With r2SCAN-L, we obtain for Zn<sub>2</sub>InSb<sub>2</sub> in I4/mmm, tetragonal a volume of 25.7 Å³/atom.
With PET-MAD-S 1.6 (machine-learned potential), we obtain for Ir<sub>3</sub>RhAl<sub>4</sub> in P2/m, monoclinic (remark: without LO-TO splitting) a top optical phonon of 376 cm-1.
Calculations on Co<sub>2</sub>Pd<sub>6</sub>Ni in Fmmm, orthorhombic (biaxially strained by -0.75% in the (001) plane) with GGA-PBEsol yield a computed band gap of 0.00 eV.
Calculations on Ta<sub>2</sub>WSi<sub>2</sub>C<sub>5</sub> in P3m1, trigonal with SCAN+rVV10 yield a density of states within about 0.4 eV of the Fermi level of 0.355 states/eV per atom.
With HSE, we obtain for CdHgZn<sub>2</sub>Te<sub>4</sub> in Pm, monoclinic (biaxially strained by +1.2% in the (001) plane) a computed smallest direct gap of 1.099 eV, a hole mass (harmonic mean over directions) of 0.226 m_e, an energy relative to the unstrained cell of 1.943 meV/atom and a mean in-plane stress, positive in tension of 0.906 GPa.
With HSE, we obtain for Ge<sub>3</sub>SeTe<sub>2</sub> in P3m1, trigonal a computed smallest direct gap of 0.936 eV.
With GAM, we obtain for Sc<sub>2</sub>FeGa<sub>4</sub>Ge<sub>2</sub> in I4/mmm, tetragonal a density of states within about 0.2 eV of the Fermi level of 0.403 states/eV per atom.
With v2-sregTM, we obtain for Rh<sub>2</sub>HgGa in P4<sub>2</sub>/mmc, tetragonal (remark: doubtful) a density of states within about 0.4 eV of the Fermi level of 0.470 states/eV per atom.
Calculations on Ba2Pt3CuSn4 in P-4m2 (at 0.5 GPa) with PET-OMat-S (machine-learned potential) yield a volume of 24.6 Å³/atom.
Calculations on Pb3S2Br2 in C2/m with GGA-PBEsol yield a transverse speed of sound in a polycrystal of 1.042 km/s and an elastic Debye temperature of 109.8 K.
Calculations on Ca<sub>2</sub>IrGaO<sub>6</sub> in C2/m, monoclinic (biaxially strained by +1.5% in the (010) plane) with BLYP yield a density of states within about 0.2 eV of the Fermi level of 0.521 states/eV per atom, a spin polarisation near the Fermi level of -45.03 % and a largest spin moment on one atom of 0.910 μB.
Calculations on Ta<sub>3</sub>TiC<sub>2</sub>Pb<sub>2</sub> in P3m1, trigonal with GGA-PBEsol yield an energy of formation of -0.37 eV/atom.
Calculations on NbMoTe<sub>4</sub> in P-3m1, trigonal with GGA-PBEsol (remark: doubtful: it includes the strain energy of another functional's geometry) yield an energy of formation of -0.37 eV/atom.
With r2SCAN+D3(BJ), we obtain for C<sub>6</sub>H<sub>2</sub>Cl<sub>2</sub>O<sub>4</sub> in P2<sub>1</sub>/c, monoclinic (at 3 GPa) a mean electron mass of 2.69 m_e.
With GGA-PBEsol, we obtain for BaAgBi in P6<sub>3</sub>/mmc, hexagonal a shear modulus (Hill average) of 24.84 GPa, a Young's modulus (Hill average) of 61.66 GPa, an elastic constant C11 of 94.19 GPa, an elastic constant C12 of 35.84 GPa, an elastic constant C13 of 21.03 GPa and an elastic constant C33 of 44.23 GPa.
Calculations on Sc2GeTe in P-3m1 with r²SCAN yield a density of 5.077 g/cm³, a mean distance to the nearest neighbour of 2.818 Å, a lattice constant a of 3.996 Å and a lattice constant c of 27.45 Å.
With GGA-PBEsol, we obtain for Co<sub>5</sub>Ni<sub>3</sub>Pd<sub>2</sub> in Amm2, orthorhombic a density of 9.983 g/cm³, a mean distance to the nearest neighbour of 2.467 Å, a lattice constant a of 4.070 Å, a lattice constant b of 2.544 Å, a lattice constant c of 21.97 Å and a mean distance from the Pd site to its 12 nearest neighbours of 2.548 Å.
With r2SCAN+rVV10, we obtain for C<sub>8</sub>H<sub>9</sub>NTe in P-1, triclinic a mean electron mass of 1.11 m_e.
Calculations on In<sub>3</sub>AlGa<sub>2</sub>P<sub>3</sub>Sb<sub>3</sub> in P31m, trigonal with HSE yield a computed smallest direct gap of 0.623 eV.
Calculations on Cu<sub>4</sub>Sb<sub>4</sub>Se<sub>3</sub>STe<sub>4</sub> in Pm, monoclinic ((001) plane strained biaxially by -3%, remaining dimensions unchanged) with r2SCANh yield a computed smallest direct gap of 1.131 eV.
With HSE, we obtain for Au4In in Imma an energy of formation of -0.10 eV/atom.
With HSE, we obtain for orthorhombic SrCuO<sub>2</sub> (uniaxial [010] strain of -1%) a volume of 13.9 Å³/atom.
Calculations on Rb<sub>2</sub>GeBr<sub>4</sub> in I4/mmm, tetragonal (using the Cs<sub>2</sub>GeBr<sub>4</sub> cell parameters) with PET-MAD-S 1.6 (machine-learned potential) yield a bulk modulus of 12 GPa.
Calculations on TaTiPt<sub>10</sub> in C2/m, monoclinic with BEEF-vdW yield a density of states within about 0.4 eV of the Fermi level of 0.783 states/eV per atom.
Calculations on Mg2V2O7 in P-1 (-3% biaxial strain in the (001) plane) with HSE yield a longest distance from O to its first shell of neighbours of 1.796 Å and a strain normal to the (001) plane of 4.316 %.
With MACE-MPA-0 (machine-learned potential), we obtain for Cd<sub>4</sub>HgS<sub>4</sub>Te in Cm, monoclinic a volume of 28.2 Å³/atom.
With rVV10, we obtain for NiPt5Zn4 in P4/mmm a computed band gap of 0.00 eV.
With r²SCAN, we obtain for TaMoIr2Co4 in Amm2 a net moment of 0.39 μB/atom.
Calculations on TiPt<sub>2</sub>Al<sub>5</sub> in I4/mmm, tetragonal (uniaxial [100] strain of +2.4%) with r²SCAN yield a lattice constant c of 14.74 Å, a density of 7.763 g/cm³, a mean distance to the nearest neighbour of 2.590 Å, a shortest distance from Pt to its first shell of neighbours of 2.504 Å, a longest distance from Pt to its first shell of neighbours of 2.921 Å and a mean transverse strain of -0.553 %.
With HSE, we obtain for TaRuCu<sub>3</sub>Pt in Cm, monoclinic (Cm-type order, 33% pairs of dissimilar atoms) a computed band gap of 0.00 eV.
With r²SCAN, we obtain for RbIBr6 in P-1 (remark: doubtful) a mean electron mass of 0.91 m_e.
With HSE, we obtain for CoPd3 in R-3m (at 5 GPa) a net moment of 0.73 μB/atom. When CoPd3 (phase not stated) at ambient pressure is measured, the saturation moment per atom is 0.84 μB.